Calculated properties

ZrTi3N4 (Cmmm) | r2SCAN | magnetic moment: 0.00 μB/atom
BaPd2InSn (P4/nmm), (001) surface | r2SCAN | surface energy per unit area: 0.82 J m⁻²